{"formula": "Au2SnSb", "sg": "R-3m", "case": "(11-20) in-plane biaxial strain of +0.75%", "xc": "rMS-RPBEl", "density of states within about 0.2 eV of the Fermi level [states/eV per atom]": 0.454, "mean Fermi velocity [10⁵ m/s]": 10.10}
{"formula": "AgAl3", "sg": "P2/c", "xc": "r²SCAN", "lattice constant a [Å]": 4.969, "lattice constant b [Å]": 5.766, "lattice constant c [Å]": 4.871, "density [g/cm³]": 4.790, "mean distance to the nearest neighbour [Å]": 2.797, "β of the conventional cell [°]": 110.3}
{"formula": "InSiS3", "sg": "C2/m", "xc": "r²SCAN+D3(BJ)", "theoretical band gap [eV]": 1.47}
{"formula": "Pt2CdCu", "sg": "P4mm", "xc": "r²SCAN-L", "density of states within about 0.2 eV of the Fermi level [states/eV per atom]": 0.482, "mean Fermi velocity [10⁵ m/s]": 6.826}